First-principles data

At the r2SCAN level, BaIrPdGa2 (space group P4/nmm) shows a field gradient Vzz (Ir) of -12.2 ×10²¹ V/m² and a field gradient's asymmetry (Ir) of 0.00.
According to HSE06 + SOC, Sb2SeS2 (space group C2/m) has a undoped conductivity over relaxation time (best conducting, 600 K) of 2.1e-05 ×10¹⁸ per Ω m s, a undoped conductivity over relaxation time (second, 600 K) of 1.6e-05 ×10¹⁸ per Ω m s and a undoped conductivity over relaxation time (third, 600 K) of 7.3e-06 ×10¹⁸ per Ω m s.
According to HSE06, a missing bismuth atom (VBi) in potassium bismuth sulfide (space group R-3m) (remark: further charges may be stable) has a transition level above valence band (+3/+1) of 0.79 eV.
According to r2SCAN, Ca2MnN3 (space group C2/c) has a slowest magnon speed of 3.3 km/s.
At the r2SCAN + SOC level, Ni9Ga2Al (space group P4/mmm) shows a magnetic anisotropy constant of -0.011 MJ/m³ and a magnetic anisotropy energy of -0.0010 meV per magnetic atom.
According to r2SCAN + SOC, Tl3Mn2Cl7 (space group I4/mmm) has an orbital moments (spins along c, Mn) of 0.005 μB and an orbital moments (spins along [110], Mn) of 0.005 μB.
According to r2SCAN, Sc2Ir4GaAl (space group P4/mmm) has a lowest plasmon of 16.51 eV and a width of hyperbolic range of 0.00 eV.
At the r2SCAN+rVV10 level, MoB2(10−14) covered by Ir(111) shows a contact angle of 60 degrees.
According to HSE06 + SOC, mobile electrons in zinc sulphide (space group P6_3mc) has a Seebeck coefficient at 600 K (doping 1e+18 per cm³) of -378 μV/K, a Seebeck coefficient at 600 K (doping 1e+19 per cm³) of -190 μV/K and a Seebeck coefficient at 600 K (doping 1e+20 per cm³) of -58 μV/K.
At the r2SCAN level, double perovskite LiNd2OsO6 shows a field gradient Vzz (Os) of 3.13 ×10²¹ V/m² and a field gradient's asymmetry (Os) of 0.75.
At the r2SCAN level, gold-197 Mössbauer spectra of MnAu2Zn6 (space group C2/m) shows a quadrupole splitting (Au) of -0.80 mm/s, a field gradient Vzz (Au) of -7.08 ×10²¹ V/m² and a field gradient's asymmetry (Au) of 0.63.
At the r2SCAN+rVV10 level, FrLaHgSe3 (space group Cmcm) shows a field gradient Vzz (Hg) of -20.5 ×10²¹ V/m², a field gradient's asymmetry (Hg) of 0.16, a quadrupole coupling size (Hg) of 192 MHz and a highest NQR line (Hg) of 96.4 MHz.
At the r2SCAN+rVV10 level, TiP2Se6 (space group R3) shows a rms displacement at 298 K (Ti, c) of 0.124 Å, a rms displacement at 298 K (Ti, perpendicular to c) of 0.094 Å, a rms displacement at 298 K (P, c) of 0.111 Å, a rms displacement at 298 K (P, perpendicular to c) of 0.097 Å, a rms displacement at 298 K (Se, c) of 0.125 Å and a rms displacement at 298 K (Se, perpendicular to c) of 0.112 Å.
At the r2SCAN level, BaAuAlGe2 (space group I4mm) shows a daylight through a 10 nm film of 31 %.
At the r2SCAN + SOC level, mobile electrons in Sr3In5 (space group Cmcm) (remark: The undoped crystal's own electrons and holes change the coefficient by 10 μV/K or more up to 10²¹ per cm³ at 300 K, up to 10²¹ at 600 K and up to 10²¹ at 900 K, and the second set's often at heavier doping and lower temperature too. Those values, of which some even have their sign reversed, hang on the overlap, and on giving electrons and holes the same relaxation time. r2SCAN can close a real gap. HSE06 gives these bands no gap) shows a Seebeck coefficient at 300 K (doping 1e+18 per cm³) of 5 μV/K, a Seebeck coefficient at 300 K (doping 1e+19 per cm³) of 5 μV/K and a Seebeck coefficient at 300 K (doping 1e+20 per cm³) of 5 μV/K.
At the r2SCAN level, SrTaSbO6 (space group P-31c) shows an electron polaron mass of 2.6 m_e.
At the r2SCAN level, La2PtSi3 (space group Fmmm) shows a field gradient Vzz (Pt) of 29.3 ×10²¹ V/m² and a field gradient's asymmetry (Pt) of 0.00.
At the r2SCAN level, gold-197 Mössbauer spectra of NiPd6Au2 (space group C2/m) shows a quadrupole splitting (Au) of 0.17 mm/s, a field gradient Vzz (Au) of 1.51 ×10²¹ V/m² and a field gradient's asymmetry (Au) of 0.57.
At the DD-RSH-CAM level, nitrogen at the sulfur position (NS) in stannite copper cadmium tin sulfide shows a transition level above valence band (0/-1) of 1.30 eV and a transition level below conduction band (0/-1) of 0.38 eV.
At the r2SCAN+U+rVV10 shifted to the HSE06 gap level, NiPdI4 (space group C2/m) shows a calculated onset above band gap of 0.37 eV, an onset of direct absorption at 10 per μm of 1.44 eV, a direct absorption at 589 nm of 11 per μm and an efficiency of an ideal solar cell 0.5 μm thick by direct absorption of 16.0 %.
According to r2SCAN, Y2NiAu (space group P2_1/m) has a field gradient Vzz (Au) of -19.9 ×10²¹ V/m² and a field gradient's asymmetry (Au) of 0.63.
According to r2SCAN, Sr2Pd3AuSn4 (space group P-4m2) has a field gradient Vzz (Au) of 4.19 ×10²¹ V/m² and a field gradient's asymmetry (Au) of 0.00.
According to r2SCAN, alpha-silicon nitride has a powder d of 0.49 pm/V, a largest d with pump and harmonic polarised alike of 0.69 pm/V and a Miller ratio of 0.017 pm/V.
According to r2SCAN + SOC, Fe2Pt3Au (space group P4/mmm) has an orbital moments (spins along c, Fe) of 0.063 μB, an orbital moments (spins along a, Fe) of 0.062 μB and an orbital moments (spins along a, Au) of -0.002 μB.